Calculated properties

strontium orthogermanate (Sr2GeO4) in #62
functional: DFT-r2SCAN
remark: has imaginary modes; without LO-TO splitting
highest zone-center phonon frequency: 812 cm-1

SnO in Pmn21
functional: r²SCAN+rVV10 and r²SCAN
strongest Raman line: 242 cm-1
strongest Raman line percent of area: 39
strongest Raman line efficiency: 1200 ×10⁻⁹ per cm per sr
total Raman efficiency: 3100 ×10⁻⁹ per cm per sr
mean electronic permittivity: 6.33

OScZr3 in #221
functional: DFT-r2SCAN
phonon energy below which half of the resistivity at 77 K lies: 16 meV

ZnInGaTeSe3 in P1, at 600 K
functional: r²SCAN+rVV10
frequency below which heat is carried (50%): 33 cm-1
frequency below which heat is carried (90%): 61 cm-1

Sr2MgSb2 in Cmc21
functional: DFT-r2SCAN
band edge's slope at 300 K (conduction edge at a fixed lattice): -0.09 meV/K
band edge's zero point shift (conduction edge at a fixed lattice): -23 meV
band edge's shift at 300 K (conduction edge at a fixed lattice): -41 meV

ordered Hf0.5Zr0.5S3 in #6
functional: r²SCAN and r²SCAN+rVV10
highest polar longitudinal frequency: 537 cm-1

CaZn2Sb2 in P-3m1, at 300 K
functional: r²SCAN+rVV10
frequency below which heat is carried in 100 nm grains (50%): 46 cm-1
frequency below which heat is carried in 100 nm grains (90%): 124 cm-1

AgCrMo2O8 in #164
functional: DFT-HSE06
electronic permittivity: 3.85
refractive index: 1.96
birefringence: 0.145
reflectance below the gap: 0.106
electronic polarisability: 20.4 Å³ per formula unit

MnTaO5 in Pnma
functional: r²SCAN+U and HSE06
remark: has imaginary modes
electronic permittivity: 4.70
refractive index: 2.17
birefringence: 0.041
reflectance below the gap: 0.136
electronic polarisability: 14.7 Å³ per formula unit
highest polar longitudinal frequency: 1055 cm-1

high-pressure cubic palladium(II) fluoride
functional: r²SCAN and HSE06
highest polar longitudinal frequency: 460 cm-1

antiperovskite AlCDy3
functional: DFT-r2SCAN
mean phonon frequency: 184 cm-1
Debye temperature of the mean phonon frequency: 352 K
widest phonon gap: 70 cm-1
zero point energy: 34.2 meV/atom
isochoric specific heat at 298 K: 0.216 J/(g K)

B2S2Se in #109
functional: DFT-HSE06
electronic permittivity: 5.93
refractive index: 2.44
birefringence: 0.088
reflectance below the gap: 0.175
electronic polarisability: 11.8 Å³ per formula unit